Task: estimate the harmonic transition-state theory on RPBE//rev-vdW-DF2 result for the surface reaction Ru(acac)2(CO)2* -> Ru(acac)(CO)2* + acac* on the (0001) surface of Ru precovered with 23.9 B per nm² (1.59 nm² cell, acac: acetylacetonate) (remark: the surface itself rearranges; the search may have missed a lower arrangement of the layer; only an estimate, as no saddle converged; may be too fast, as any rise to the separated fragments isn't counted; the reactant is unbound in this method, so this means little).
Answer: log10(kf/s⁻¹) at 200 °C -12.9, log10(kf/s⁻¹) at 300 °C -8.4 and log10(kf/s⁻¹) at 400 °C -5.3

Task: estimate the harmonic transition-state theory on rev-vdW-DF2 result for H transfer from adsorbed cyclo[CH2CH2CHCHCH] to the Ir(100) surface to form adsorbed cyclopentadiene (remark: this method missed its lab check on barriers).
Answer: log10(kf/s⁻¹) at 200 °C 12.5, log10(kf/s⁻¹) at 300 °C 12.7, log10(kf/s⁻¹) at 400 °C 12.7 and log10(k_rev/s⁻¹) at 300 °C, per site at unit coverages 4.8